Computed values

With RPBE ΔSCF on r2SCAN+rVV10 geometries, we obtain for a C atom (bonded to H and 2 O, and to Al of the surface) of intact adsorbed HCOOH on clean (111) surface of aluminum (coverage 0.91 per nm²) (remark: not checked against measurements) a ΔBE(C 1s) vs. C bonded to H and 2 O in HCOOH(g) (adsorbate-free surface work function added) of -5.11 eV.
Calculations on a C atom (in C3H10AlN2O; bonded to H, O and 2 C) of the adsorbed product of the step N-AlMe(OiPr)* + N2H4 → N-Al(OiPr)(NHNH2)* + CH4 (earlier: AlMe2(OiPr) monomer binds at N-H and loses Me as CH4) on AlN(10-10) surface with every topmost Al capped by one NH<sub>2</sub> and every topmost N by one H (coverage 1.08 per nm²) with PBEsol ΔSCF on r2SCAN+rVV10 geometries (remark: not checked against measurements; the product may have lower forms) yield a C 1s XPS chemical shift vs. C bonded to H, O and 2 C in gaseous dimethylaluminium isopropoxide of -1.06 eV.
With PBEsol ΔSCF on r2SCAN+rVV10 geometries, we obtain for a C atom (in C2H6N; bonded to 3 H and N; one of 2 alike) of reacted SiMe3(NMe2) (split into C3H9Si (on O) and C3H9N (with CH3 from the slab, with no bond to the surface)) on α-cristobalite SiO2(101) with 4.9 OCH3 per nm² (coverage 0.61 per nm²) (remark: not checked against measurements; other products may be lower) a XPS chemical shift of C 1s with respect to C bonded to 3 H and one N in gaseous (dimethylamino)trimethylsilane of -1.03 eV.
Calculations on a C atom (in C6H18N3O3Zr; bonded to 3 H and N; one of 5 alike) of the adsorbed product of the step O-Zr(NMe2)3* + O3 → O-Zr(NMe2)2(NMeCH2-OOOH)* (earlier: Zr(NMe2)4 binds at O-H and loses NMe2 as HNMe2) on hydroxylated monoclinic ZrO2(-111), with 4.5 bridging OH per nm² (coverage 0.75 per nm²) with PBEsol ΔSCF on r2SCAN+rVV10 geometries (remark: not checked against measurements; the product may have lower forms) yield a ΔE<sub>B</sub>(C 1s) referenced to the mean of 8 C atoms bonded to 3 H and N in gas-phase TDMAZ of -0.43 eV.
Calculations on a C atom (bonded to 3 H and Si; one of 3 alike) of intact adsorbed SiMe3Cl on bare (11-20) face of 4H-SiC (coverage 0.93 per nm²) with PBEsol ΔSCF on r2SCAN+rVV10 geometries (remark: not checked against measurements; at best metastable, as a reacted form is lower) yield a C 1s core-electron binding energy shift (ΔCEBE) from the C site with 3 H and one Si as bonded neighbours in an isolated SiMe3Cl molecule of -0.03 eV.
With r2SCAN ΔSCF on r2SCAN+rVV10 geometries, we obtain for a C atom (in C7H11NZr; bonded to 3 H and N; one of 2 alike) of the adsorbed product of the step O-H* + O-Zr(C5H5)(NMe2)2* → (O)2Zr(C5H5)(NMe2)* + HNMe2 (earlier: ZrCp(NMe2)3 binds at O-H and loses NMe2 as HNMe2) on hydroxylated monoclinic HfO<sub>2</sub>(-111) surface (2.3 terminal OH/nm², 2.3 bridging OH/nm²) (coverage 0.76 per nm²) (remark: not checked against measurements; the product may have lower forms) a ΔBE(C 1s) relative to C bound to 3 H and N in CpZr(NMe2)3 vapor of -0.47 eV, an initial-state part of the C 1s shift (relative to C bonded to 3 H and N in gaseous ZrCp(NMe2)3) of 0.56 eV and a final-state effect on the C 1s BE shift relative to C bonded to 3 H and N in gaseous ZrCp(NMe2)3 of -1.03 eV.
Calculations on a C atom (bonded to 2 H, O and C) of intact adsorbed EtOH on bare Pd(111) (coverage 0.95 per nm²) with PBEsol ΔSCF on r2SCAN+rVV10 geometries (remark: not checked against measurements) yield a core-level C 1s binding-energy shift (relative to C bonded to 2 H, O and C in gaseous EtOH, after adding the adsorbate-free surface's work function) of -1.20 eV.
Calculations on a C atom (in CHO2; bonded to H and 2 O) of reacted HCOOH (split into CHO2 (on Zn) and H (on O)) on wurtzite ZnO(10-10) hydroxylated to 3.0 terminal and 3.0 bridging OH plus 3.0 adsorbed H<sub>2</sub>O per nm² (coverage 0.75 per nm²) with PBEsol ΔSCF on r2SCAN+rVV10 geometries (remark: not checked against measurements; other products may be lower; less sure, as electrons probably drifted into a level that the hole pulls down) yield a C 1s core-level shift relative to C bonded to H and 2 O in gas-phase HCOOH of -2.68 eV.